Compound & Symmetry & Case & Functional & Remark & Result \\
\hline
Mo$_3$IrO$_8$ & P2/m & - & DFT-r2SCAN & - & formation energy -1.81 eV atom⁻¹ \\
VAu$_4$(110) slab & I4/m & film thickness 9.2 Å & DFT-PBEsol & doubtful: it includes the strain energy of another functional's geometry & surface energy γ 1.70 J m⁻² \\
chromium(III) oxide (Cr$_2$O$_3$) & R$\bar{3}$c & neutral interstitial Cu atom, 40-atom simulation cell & DFT-PBEsol & doubtful & total spin moment per cell 0.003 μ_B; maximum atom-resolved spin moment 2.108 μ_B \\
Na$_2$NbSbO$_6$ & R3 & neutral O monovacancy (3-fold site), relative to the pure elements, supercell of 40 atoms & MACE-MPA-0 (machine-learned potential) & - & energy of formation 3.74 eV \\
GaAlSb$_2$(11$\bar{2}$0) slab & P3m1 & film thickness 4.4 Å & PBE0@PBE & - & computed band gap E$_g$ 2.69 eV \\
SnGeS$_2$(010) slab & Cm & film thickness 3.9 Å & WC & - & electron affinity (EA) 3.65 eV \\
hexagonal YPdAl & - & - & DFT-PBE & - & volume 20.1 Å^3/atom \\
WMo$_3$Se$_4$Te$_4$ & P3m1 & S at the Te position (site 2 of 4), 1 in every 12 substituted & rVV10 & - & energy of substitution -1.24 eV \\
galena (lead(II) sulfide) & Fm$\bar{3}$m & Sb at the S position, 1 in every 16 substituted & DFT-PBEsol & - & computed gap between the highest occupied and lowest unoccupied levels 0.000 eV \\
SnGe$_4$SiN$_8$ & C2/m & Ga at the Ge position (4-fold site), 1 in every 8 substituted & revTPSS & doubtful: it includes the strain energy of another functional's geometry & energy of substitution 0.45 eV \\
Nb$_2$W$_2$S$_5$Se$_3$ & P3m1 & vanadium at the W position (next to 3 S and 3 Se), x_V = 12.5% & DFT (LDA) & - & DOS near E$_F$ (about ±0.4 eV) 0.445 states/eV per atom \\
InGaAsSb & P3m1 & (11-20) surface, 10.7 Å film & optB88-vdW & doubtful: it includes the strain energy of another functional's geometry & surface energy γ 0.52 J m⁻² \\